Calculated properties

We ran r2SCAN+rVV10 on TlPdBr3 (space group Pbam, #55) and found that its computed band gap is 0.4 eV.

When La5IrPb3 (space group P63/mcm) is calculated with r2SCAN, the computed band gap is 0.0 eV.